Computed values

Calculations on the recoil ejection of O from the surface of Si0.5Ge0.5(100)-(2×1) with one H per dimer atom plus 6.5 additional O per nm² (kick along the outward normal to O, 1 O-Ge and 1 O-Si bonds to the surface, 1.23 Å below the highest atom, 1.22 nm² cell at 0 K, one trajectory at 11.4 eV recoil) with r2SCAN molecular dynamics yield a force pulling the O back (at 66.72 fs) of 0.41 eV/Å and a force pulling the O back (at 98.32 fs) of 0.06 eV/Å.
With r2SCAN molecular dynamics, we obtain for the recoil ejection of O from the surface of monoclinic HfO2(-111) hydroxylated with 2.3 nm⁻² terminal OH and 2.3 nm⁻² bridging OH (10.97 eV primary knock-on atom O, 1.75 Å deeper than the outermost atom, 3 O–Hf bonds to the slab, directed along the normal toward vacuum, 1.31 nm² cell, 0 K, one simulation) a force pulling the O back (at 4.77 fs) of 4.25 eV/Å, a force pulling the O back (at 10.07 fs) of 5.55 eV/Å, a force pulling the O back (at 15.37 fs) of 4.96 eV/Å, a force pulling the O back (at 23.38 fs) of 2.38 eV/Å, a force pulling the O back (at 32.38 fs) of 1.17 eV/Å and a force pulling the O back (at 42.88 fs) of 0.81 eV/Å.